HgZn2Te3 in Cc by r2SCAN+rVV10 => net spin moment 0.00 μ_B/atom
C54 TiGe2 in Fddd by r2SCAN, from the optical spectrum => plasma frequency ωp of the free electrons 5.01 eV